Calculated properties

SrAsH (space group R3m, no. 160), +1.5% biaxial strain in the (0001) plane, other dimensions held; vdW-DF-cx; hole effective mass (harmonic mean over directions): 0.236 m_0; elastic strain energy: 2.821 meV per atom; mean in-plane stress σ∥ (positive = tensile): 1.343 GPa
C6H6S6 (space group P21/c), +1.6% uniaxial strain along [010]; r²SCAN+D4; hole effective mass (harmonic mean over directions): 3.572 m_0
hafnium manganese iridium germanide HfMnIrGe (space group F-43m, no. 216); MS2; hole effective mass (harmonic mean over directions): 0.317 m_0
lutetium scandium niobium oxide Lu2ScNbO7 (space group Cm, no. 8); GGA-PBEsol; hole effective mass (harmonic mean over directions): 1.757 m_0
CaTiSeO6 (space group P312, no. 149); GGA-PBEsol (remark: doubtful); hole effective mass (harmonic mean over directions): 5.354 m_0
indium lead zinc chloride In2PbZnCl6 (space group R-3, no. 148); r²SCAN; hole effective mass (harmonic mean over directions): 1.803 m_0
10H-SiC (space group P3m1); GGA-PBEsol; hole effective mass (harmonic mean over directions): 0.628 m_0 [measured: SiC (6H, P63mc): hole mass = 1 m_e (p-type, Hall measurements)]
In2Al3As4Sb (space group Imm2, no. 44), on the lattice of Ga2Al3As4Sb; r²SCAN (remark: doubtful); hole effective mass (harmonic mean over directions): 0.376 m_0
C3H9IPb (space group P2_1/m, no. 11); rVV10 (remark: doubtful); hole effective mass (harmonic mean over directions): 3.292 m_0
cesium beryllium arsenide CsBe4As3 (space group P4/mmm, no. 123); AM05; hole effective mass (harmonic mean over directions): 0.245 m_0
Al4PAsBiSb (space group Pm, no. 6); r²SCAN; hole effective mass (harmonic mean over directions): 0.188 m_0
NaNCO (space group Cmcm), at 8 GPa; r²SCAN+D3(BJ) (remark: doubtful); hole effective mass (harmonic mean over directions): 3.171 m_0